First-principles data

| Compound | System | Theory | Remark | Result |
|---|---|---|---|---|
| unsupported (001) nanosheet comprising 2 cationic layers of m-HfO2 (P21/c) | nothing adsorbed on either face | r2SCAN+rVV10 | not checked against measurements; it may have no barrier to the lower form; only metastable | polar displacement of the cations relative to the anions in the film's middle (in-plane magnitude) 0.068 Å; polar displacement of the cations relative to the anions in the film's middle (out-of-plane magnitude) 0.019 Å |
| hydrogenated amorphous silicon, with 10% H (modelled as H12Si108) | reaction Si-Si + HF → Si-F + H-Si of one molecule with one Si-Si bond, at one 2.49 Å bond picked for a low transition state, with the attacked Si bonded to 4 Si, and the leaving Si to 4 Si at angles of 82°, 111° and 132° to the bond | PBE0-D3(BJ) on r2SCAN+rVV10 geometries | a learned potential made the glass | calculated gap of the cell at Γ (before the molecule comes) 2.44 eV; calculated gap of the cell at Γ (with the molecule beside it, before it reacts) 2.39 eV; calculated gap of the cell at Γ (in the product) 2.40 eV |
| amorphous MoO3 with 4.1 OH per nm² (a model of molybdenum's native oxide) | HfCl4 adsorbed on a full inhibitor layer of acetic acid (bound by AcOH + OH* → C2H3O2* + H2O; 4.1 per nm²), 1.46 nm² cell | ωB97M-V//r2SCAN+rVV10 | not checked against measurements; a structure isn't fully relaxed; includes a rearrangement of the surface; one patch of a glass that a learned potential made; the reference layer relaxed to a lower form | molecular adsorption energy (negative if bound) -1.30 eV |
| reaction Ni(CH2CHCH2)(Cp)* → Ni(cyclo[CCHCHCHCH])(CH2CHCH2)* + H* on Al/Ni-terminated NiAl(110) precovered with 12.8 Al per nm² | supercell area of 0.94 nm² | optB88-vdW//rev-vdW-DF2 | the same calculation in rev-vdW-DF2 missed its lab check on clean surfaces' barriers; it binds differently on the clean surface | energy of the transition state less that on the clean surface, both relative to the gas 0.07 eV |